Computed values

Crystal, Space group, Case, Functional, Remark, Result
TiSe (titanium monoselenide), Pnma, "(1 1 0) facet, 4.5 Å thick layer", r²SCAN, -, mean distance to the nearest neighbour 2.493 Å; distance between the film's outermost nuclei 4.535 Å; shortest distance between two atoms 2.468 Å
ordered HfTaTe₀.₂₅Se₀.₇₅, I4mm, -, r2SCAN-L, -, calculated band gap 0.00 eV
BaPdCuSi, R3m, "Cu-site Ag, 25% Ag doping", DFT-LDA, -, density of states within about 0.4 eV of the Fermi level 0.488 states/eV per atom
InGa3P2Sb2, P-4m2, "neutral In-on-Ga antisite (next to 4 Sb), 32-atom cell, from the pure elements", HSE, doubtful: it includes the strain energy of another functional's geometry, formation energy 0.39 eV
Cu₃TaS₃Te, R3m, "neutral interstitial O atom, supercell size: 32 atoms", r²SCAN, -, largest shift of a host atom 0.745 Å
V3Mo2Rh, P4/mmm, "(110) surface, 8.6 Å film", GGA-PBEsol, -, density of states within about 0.2 eV of the Fermi level 1.143 states/eV per atom
VPd₂Au₂, I4/mmm, "(1 1 0) facet, 7.8 Å thick layer", GGA-PBEsol, -, work function 5.00 eV
HfSn₃S₇Se, Cm, "S-site Sb (site 5 of 7), substitution level 1/14", r2SCAN+D3(BJ), -, substitution energy 2.35 eV
Hf₂ZrNbS₈, Pm, "neutral S self-interstitial, supercell size: 24 atoms, reference: pure elements", DFT-LDA, doubtful: it includes the strain energy of another functional's geometry, formation energy 0.52 eV
InSbSe4, P2/m, "Br substituting for Se (next to 2 In, 1 Sb and 1 Se), 1 in 16", DFT-LDA, -, density of states within about 0.4 eV of the Fermi level 0.475 states/eV per atom
Pt₂GeBi, Pbcm, "(0 1 0) facet, 3.6 Å thick layer", GGA-PBEsol, -, density of states within about 0.2 eV of the Fermi level 0.698 states/eV per atom
YGaAl₂, P4/mmm, -, r2SCAN+SOC, -, density of states within about 0.4 eV of the Fermi level 0.315 states/eV per atom
NbW2Mo, Fm-3m, "(110) surface, 4.5 Å film", HSEsol+SOC, doubtful: it includes the strain energy of another functional's geometry, surface energy 3.40 J/m²
CoCuSnBi, P3m1, -, r²SCAN, -, lattice constant a 4.086 Å; lattice constant c 5.168 Å; density 10.01 g/cm³; mean distance to the nearest neighbour 2.564 Å; shortest distance between two atoms 2.497 Å
Cd₅HgSe₆, P31m, -, r²SCAN, -, shear modulus (Hill average) 14.54 GPa; Young's modulus (Hill average) 39.85 GPa; energy of mixing from CdSe and HgSe in the P63mc structure 2.342 meV/atom; Poisson's ratio (Hill average) 0.371; longitudinal speed of sound in a polycrystal 3.466 km/s; transverse speed of sound in a polycrystal 1.571 km/s
ZrSn3Se8, P2/m, "sheet, 1 layer", HISS, -, electron affinity 5.79 eV